{"compound": "AlInB2Sb3As", "space_group": "Cm", "method": "rev-vdW-DF2", "mean atomic volume [Å³/atom]": 23.4}
{"compound": "Hf5Te4", "space_group": "#87", "method": "PBEsol", "mean atomic volume [Å³/atom]": 23.3}
{"compound": "In2Al5GaP6Sb2", "space_group": "Pm", "method": "PBEsol", "mean atomic volume [Å³/atom]": 23.6}
{"compound": "Ti6InGaSe", "space_group": "F-43m", "method": "HSE06", "mean atomic volume [Å³/atom]": 18.1}
{"compound": "MgPb3S4", "space_group": "#166", "method": "PBEsol", "mean atomic volume [Å³/atom]": 23.6}
{"compound": "Mg2PtSn", "space_group": "#194", "method": "AM05", "mean atomic volume [Å³/atom]": 19.6}
{"compound": "Mn4Co8Pb3Sb", "space_group": "#221", "method": "PBEsol", "mean atomic volume [Å³/atom]": 13.4}
{"compound": "HfZr2AuN", "space_group": "#123", "method": "optB86b-vdW", "mean atomic volume [Å³/atom]": 17.2}
{"compound": "GaAl4P2As3", "space_group": "#119", "method": "r2SCAN", "mean atomic volume [Å³/atom]": 21.9}
{"compound": "KBiTe2", "space_group": "#166", "method": "r2SCAN", "mean atomic volume [Å³/atom]": 37.2}
{"compound": "BaCa3Pd", "space_group": "#107", "method": "PBEsol", "mean atomic volume [Å³/atom]": 37.7}
{"compound": "Y2AgSe", "space_group": "#63", "method": "PBEsol", "mean atomic volume [Å³/atom]": 23.6}